InS in I4/mcm; DFT (PBE); formation enthalpy: -0.48 eV atom⁻¹ [measured: InS (Pnnm): formation enthalpy -138.1 kJ/mol (298.15 K)]
MoWO6 in P4cc; CHGNet 0.3.0 (machine-learned potential) (remark: doubtful); lowest optical phonon frequency at Γ (imaginary shown as negative): -93.23 1/cm
Ti2SeTe3, sheet; DFT (PBE) (remark: doubtful: the gap is so narrow that the bands may be crossed or inverted); calculated Eg: 0.03 eV
TiSTe, sheet, +3% uniaxial strain along a shortest lattice vector, other dimensions held; BLYP (remark: doubtful); electron affinity (EA): 4.62 eV
MoNbSe3S in P3m1, +3% biaxial strain in the (0001) plane; GFN1-xTB (tight binding); average volume per atom: 19.2 A^3/atom
Zn5Mg3S4Se4 in Pm, -0.75% uniaxial strain along [010]; PBE+D3; mh* (harmonic average over directions): 0.398 m_e
Cr3Hf2CN4 in R-3m; DFT-LDA; magnetization M: 0.77 Bohr magnetons per atom
CaCNSb in R3m, at 1 GPa; DFT (PBEsol); lowest optical phonon frequency at Γ (imaginary shown as negative): 67.51 1/cm
HgRbSe in Cmcm; DFT (PBE); formation enthalpy: -0.44 eV atom⁻¹
Al3YLa2O9 in Cmmm, at 12 GPa; PET-OMat-S (machine-learned potential); average volume per atom: 10.2 A^3/atom
Si5GeN8 in Cc, -2.4% uniaxial strain along [100]; PET-MAD-S 1.6 (machine-learned potential); elastic strain energy: 6.284 meV per atom; σ (uniaxial, tension positive): -7.778 GPa
Cu2Al3Ir in P4mm, at 1.5 GPa; PET-OMat-S (machine-learned potential); average volume per atom: 14.2 A^3/atom
Cr2YB6 in Immm; SevenNet-l3i5 (machine-learned potential); arithmetic mean of the Voigt and Reuss shear moduli: 128.0 GPa; E_Hill: 322.9 GPa; Poisson's ratio νH in the Hill approximation: 0.261; vL (polycrystal): 8.751 km s⁻¹; speed of sound (shear waves, polycrystal): 4.978 km s⁻¹; Debye temperature from elastic constants: 786.1 K
AlGa2InSb4 in Cm; DFT-LDA (remark: doubtful); Debye temperature from elastic constants: 236.9 K
Zn7S6Se in Imm2, -1% biaxial strain in the (001) plane; DFT (PBEsol); calculated Eg: 1.76 eV
Ti3HfO8 in C2/m, +3% biaxial strain in the (100) plane; PET-OMAD-S (machine-learned potential); elastic strain energy: 19.17 meV per atom; mean in-plane stress σ∥ (positive = tensile): 9.489 GPa